Simulation summary

Crystal	Space group	Functional	Result
AlSi3C3N	P3m1	HSE06	theoretical smallest direct gap 4.89 eV
Mn2MoO6	Aea2	r2SCAN+U	theoretical smallest direct gap 1.11 eV
MnFe2IrO6	Ibca	HSE06	theoretical smallest direct gap 1.77 eV; D_calc 7.17 g cm⁻³
NaBiTiReO6	R3	HSE06	theoretical smallest direct gap 2.11 eV; D_calc 7.78 g cm⁻³